DFT results

Crystal	Case	Functional	Remark	Result
orthorhombic (Pca2_1) Hf0.5Zr0.5O2(111) ferroelectric capacitor with Ru(0001) electrodes at zero bias	6 cation planes thick, ordered alloy, hcp Ru strained to fit the film, abrupt single-domain model, polarization counted from cubic fluorite, with 1/2 O removed and 1/2 N added for each outermost cation at its top interface, polarized away from the top interface	PBEsol with a finer k-mesh on r²SCAN+rVV10 geometries	not checked against measurements; includes any change in the interface's reconstruction	energy change from the stoichiometric interface (relative to O2 and N2 at 0 K, uncorrected) 2.09 eV per O replaced
a shorted capacitor of polar (Pca21) Hf0.5Zr0.5O2 (001) between W(110) electrodes	8 cation planes thick, ordered alloy, bcc W strained to fit the film, abrupt single-domain model, polarization counted from cubic fluorite, with 1/2 O removed and 1/2 F added for each outermost cation at its top interface, polarized toward the top interface	RPBE on r²SCAN+rVV10 geometries	not checked against measurements; includes any change in the interface's reconstruction	energy change from the stoichiometric interface (relative to O2 and F2 at 0 K, uncorrected) 0.28 eV per O replaced
orthorhombic (Pca2_1) Hf0.5Zr0.5O2(001) ferroelectric capacitor with Mo(110) electrodes at zero bias	8 cation planes thick, ordered alloy, bcc Mo strained to fit the film, abrupt single-domain model, polarization counted from cubic fluorite, with 1/2 O removed and 1/2 N added for each outermost cation at its top interface, polarized away from the top interface	r²SCAN+rVV10	not checked against measurements; includes any change in the interface's reconstruction	energy change from the stoichiometric interface (relative to O2 and N2 at 0 K, uncorrected) 2.22 eV per O replaced